{"compound": "tetragonal Pd2Mg4Ba", "space_group": "P42/mnm", "method": "r2SCAN", "resistivity times mean free path along worst axis [×10⁻¹⁶ Ω m²]": 21.2}
{"compound": "tetragonal Al5NiMg", "space_group": "P4/mmm", "method": "r2SCAN", "resistivity times mean free path along worst axis [×10⁻¹⁶ Ω m²]": 13.2}